When trigonal LuCuS₂ in P3m1 is calculated with r2SCAN meta-GGA (remark: without LO-TO splitting), the maximum zone-center phonon frequency (no LO-TO splitting) is 347 cm⁻¹.
We ran rigid-ion Morse (force field) on Mg6TiO8 in Fm-3m (+1.5% uniaxial strain along [001], other dimensions held) (remark: without LO-TO splitting) and found that its maximum zone-center phonon frequency (no LO-TO splitting) is 772 cm⁻¹.
We ran PET-OMat-S+D3(BJ) (machine-learned potential) on MgTiRhAl in F-43m (remark: without LO-TO splitting) and found that its maximum zone-center phonon frequency (no LO-TO splitting) is 371 cm⁻¹.
When HfZrSe2Te2 in P-3m1 is calculated with r2SCAN+D3(BJ) (remark: without LO-TO splitting), the maximum zone-center phonon frequency (no LO-TO splitting) is 248 cm⁻¹.
We ran PET-OMat-S+D3(BJ) (machine-learned potential) on Sn2PtS3Se3 in P3m1 (+2.4% uniaxial strain along [0001], other dimensions held) (remark: without LO-TO splitting) and found that its maximum zone-center phonon frequency (no LO-TO splitting) is 318 cm⁻¹.
When hexagonal dihafnium sulfide in P6₃/mmc ((101̄0) biaxial strain, ε = +2.4%) is calculated with MACE-MPA-0 (machine-learned potential) (remark: without LO-TO splitting), the maximum zone-center phonon frequency (no LO-TO splitting) is 261 cm⁻¹.
We ran DFT (PBEsol) on tetragonal Cd₂SiTe₄ in I4̄2m (remark: without LO-TO splitting) and found that its maximum zone-center phonon frequency (no LO-TO splitting) is 359 cm⁻¹.
When cubic ordered Sr₀.₂₅Ca₀.₇₅O in Pm3̄m ((001) biaxial strain, ε = +2%) is calculated with r2SCAN meta-GGA (remark: without LO-TO splitting), the maximum zone-center phonon frequency (no LO-TO splitting) is 420 cm⁻¹.
We ran MACE-MPA-0 (machine-learned potential) on monoclinic BaSrPtBr in P2₁/m (remark: without LO-TO splitting) and found that its maximum zone-center phonon frequency (no LO-TO splitting) is 111 cm⁻¹.
We ran DFT (PBEsol) on cubic Ni₄TiGe₃ in Im3̄m (remark: without LO-TO splitting) and found that its maximum zone-center phonon frequency (no LO-TO splitting) is 263 cm⁻¹.
When tetragonal Ti₂PdNi₃Al₂ in P4̄m2 (under +3% shear between [001] and [100]) is calculated with DFT (PBEsol) (remark: without LO-TO splitting), the maximum zone-center phonon frequency (no LO-TO splitting) is 355 cm⁻¹.
We ran HSE06 hybrid DFT on trigonal NbHf₂SiC₄ in P3m1 (remark: without LO-TO splitting) and found that its maximum zone-center phonon frequency (no LO-TO splitting) is 731 cm⁻¹.